W$_{2}$SrBa$_{2}$O$_{9}$ in R$\bar{3}$m, rhombohedral
functional: SOGGA11
remark: doubtful: it includes the strain energy of another functional's geometry
enthalpy of mixing ΔH$_{mix}$ from the R$\bar{3}$m end members Ba$_{3}$W$_{2}$O$_{9}$ and Sr$_{3}$W$_{2}$O$_{9}$: -11.97 meV atom⁻¹